Computed values

zinc-blende SiGe (F-43m), vacancy of Si, an ordered alloy, charge -2, spin 1, about C3v symmetry, nucleus: Si with 4 Ge at 2.40 Å, 6.2 Å from the atom with the most spin, mean of 3 alike
functional: PBEsol on HSE06 geometries
remark: the ground state is unsure; the isotropic part lacks core polarization
isotropic ²⁹Si hyperfine coupling a: -4.46 MHz
axial ²⁹Si hyperfine coupling b (A∥ = a + 2b): -0.62 MHz

amorphous ZrSiO4, reaction Zr-O + H2O → Zr-OH + H-O of one molecule with one Zr-O bond, at one 1.99 Å bond picked as typical, with the attacked Zr bonded to 8 O, and the leaving O to 1 Si and 1 Zr at an angle of 160° to the bond
functional: r2SCAN on r2SCAN+rVV10 geometries
remark: not checked against measurements; a learned potential made the glass; other bonds change too; the search is unsure in glasses with a metal
energy of the molecule beside the bond before it reacts (relative to the free gas and the empty glass): -0.74 eV